Crystal & Space group & Theory & E$_{form}$ [eV per atom] \\
\hline
BeMg$_3$O$_4$ & Cmc2$_1$, no. 36 & HSE & -2.76 \\
NbTi & Pm$\bar{3}$m, no. 221 & r²SCAN & 0.09 \\